First-principles data

r2SCAN predicts that BaBiPo2Te (space group P21/m) (wavelength: 633, thickness: 10) has a least plasma energy over polarisations of 0.12 eV, a ratio of the second-greatest to the greatest of the three principal plasma energies of 0.95, a reflectance at 633 nm of 63 %, a plasmonic quality −ε1/ε2 at 633 nm of 0.55, a lightness L* of 83 and a redness a* of -3.
r2SCAN gives Al₄LiPt₂ (space group #166) a least plasma energy over polarisations of 7.35 eV, a share of sunlight that a flat surface absorbs of 22 %, a plasmonic quality −ε1/ε2 at 633 nm of 3.76, a reflectance at 633 nm of 87 % and a transmittance of daylight through a film 10 nm thick of 68 %.